Computed values

formula; functional; remark; thermochemical onset at 0 K [eV]
gas-phase reaction e + SeO₂F₂ → SeO₂F⁺ + F + 2e with rearrangement of the fragment ion; PBE0-D3(BJ)//ωB97X-D3(BJ); not checked against measurements; 14.07